Simulation summary

| crystal | case | method | remark | average initial-state O 1s core-level binding energy shift relative to the same atoms in the defect-free structure [eV] |
|---|---|---|---|---|
| a-InGaZnO₄ (cooling rate 3 K/ps) | 11 non-hydroxyl O atoms (those within 4 Å of the defect) at interstitial H (charge -1; as a hydroxyl; nearest metals Ga at 2.4 Å, In at 2.6 Å, Ga at 2.7 Å, Ga at 2.9 Å and Zn at 3.1 Å) | r²SCAN | not checked against measurements; a learned potential made the glass; metals trap two of the electrons, and in HSE06 such forms are almost never as stable as charge +1; without the cell's charged background, about 0.2 eV higher per unit of positive charge | -0.32 |